At the rev-vdW-DF2 level, Pt3Ag (space group P4/mmm) shows a calculated E_gap of 0.00 eV. According to DFT (r2SCAN), Zn₄BeS₄Te (space group #160) (-3.6% strain along [112̄0], no Poisson relaxation) has an elastic strain energy of 10.29 meV atom⁻¹ and a longitudinal stress in uniaxial tension (+) or compression (−) of -4.693 GPa. At the DFT-PBEsol level, Zn4SeS2Te (space group Cm) shows a bulk modulus of 65 GPa. According to MS2, Ga₂Co₃V (space group #123) has a density of states within about 0.2 eV of the Fermi energy of 0.598 states/eV per atom. According to DFT (r2SCAN), GeSi₅ (space group #119) (external pressure of 3 GPa) (remark: without LO-TO splitting) has a highest phonon wavenumber at q = 0 (without LO–TO splitting) of 521 1/cm. At the hybrid DFT (HSE06) level, CaPdCu4 (space group F-43m) (remark: without LO-TO splitting) shows a highest phonon wavenumber at q = 0 (without LO–TO splitting) of 269 1/cm. According to PET-OMat-S (machine-learned potential), Al₃As₂Sb (space group #44) has a wavenumber of the lowest-lying optical phonon at the Brillouin zone centre (negative if imaginary) of 74.93 1/cm, a mean phonon thermal conductivity κph at a temperature of 300 K of 35.74 W/m·K and a lattice thermal conductivity (κxx + κyy + κzz)/3 at 300 K with one isotope per element of 36.29 W/m·K. At the MACE-MPA-0 (machine-learned potential) level, W2InGaO8 (space group Imm2) (at 1.5 GPa) shows a wavenumber of the lowest-lying optical phonon at the Brillouin zone centre (negative if imaginary) of 75.86 1/cm. According to DFT (LDA), SnPt₂Au (space group #123) has a calculated E_gap of 0.00 eV. According to r²SCAN+D3(BJ), MgGa2SnO6 (space group P-3m1) has a ΔHf of -2.13 eV atom⁻¹. According to SevenNet-0 (machine-learned potential), Fe₃V (space group #221) (remark: without LO-TO splitting) has a highest phonon wavenumber at q = 0 (without LO–TO splitting) of 193 1/cm. According to hybrid DFT (HSE06), VTaC (space group #8) has a ΔHf of -0.61 eV atom⁻¹. At the MS2 level, YO2 (space group C2/m) (remark: doubtful: it includes the strain energy of another functional's geometry) shows a ΔHf of -3.21 eV atom⁻¹. At the r²SCANh level, VTlCs₂Se₄ (space group #121) (-2.25% strain along [110], no Poisson relaxation) shows a calculated Eg^dir of 2.518 eV, an elastic strain energy of 1.292 meV atom⁻¹ and a longitudinal stress in uniaxial tension (+) or compression (−) of -0.517 GPa. According to DFT-PBEsol, ZnLiCsO₂ (space group #156) has a cell volume per atom of 14.4 Å3/atom. According to r²SCAN-L, W₂Ta₃ (space group #139) has a ΔHf of -0.08 eV atom⁻¹.